Simulation summary

(11-20)-oriented Pd2CuIn surface (space group P3m1), 5.8 Å film | HSE | density of states N(E) averaged over approximately EF ± 0.2 eV: 0.372 states/eV per atom
Ca2Cu3Ga (space group P63/mmc), (10-10) surface, 13.8 Å film | r2SCAN+D3(BJ) | density of states N(E) averaged over approximately EF ± 0.2 eV: 0.439 states/eV per atom
Pt3Pd2Cu (space group P-3m1) | GGA-PBEsol | density of states N(E) averaged over approximately EF ± 0.2 eV: 1.510 states/eV per atom
(010)-oriented Ta4TiC5 surface (space group Immm), 6.6 Å film | GGA-PBEsol (remark: doubtful) | density of states N(E) averaged over approximately EF ± 0.2 eV: 0.363 states/eV per atom
(100)-oriented Hf2IrSi2 surface (space group Immm), 3.8 Å film | HSE | density of states N(E) averaged over approximately EF ± 0.2 eV: 0.608 states/eV per atom
MgSn2As2, (11-20)-oriented slab, about 8 Å thick (on the ordered crystal's own axes) | GGA-PBEsol | density of states N(E) averaged over approximately EF ± 0.2 eV: 0.182 states/eV per atom
Ni6Zn2N, (111)-oriented slab, about 12 Å thick (on the ordered crystal's own axes), with Cu for the outermost Ni | HSE | density of states N(E) averaged over approximately EF ± 0.2 eV: 0.382 states/eV per atom
(100)-oriented LaCuAuGe2 surface (space group I-4m2), 6.4 Å film | TM | density of states N(E) averaged over approximately EF ± 0.2 eV: 0.578 states/eV per atom
(11-20)-oriented ScVB4 surface (space group P6/mmm), 9.1 Å film | HSE12 | density of states N(E) averaged over approximately EF ± 0.2 eV: 0.162 states/eV per atom
(110)-oriented Sc2FeIn surface (space group P4/mmm), 6.7 Å film | GGA-PBEsol | density of states N(E) averaged over approximately EF ± 0.2 eV: 1.346 states/eV per atom | electron spin polarization in an energy window around EF: -30.41 % | largest atomic spin magnetic moment: 1.694 μB
Mg2Rh3In (space group Cmmm), (010) surface, 13.2 Å film | GGA-PBEsol | density of states N(E) averaged over approximately EF ± 0.2 eV: 0.548 states/eV per atom
(11-20)-oriented La2PdAgGe2 surface (space group P-6m2), 11.0 Å film | HSE | density of states N(E) averaged over approximately EF ± 0.2 eV: 0.542 states/eV per atom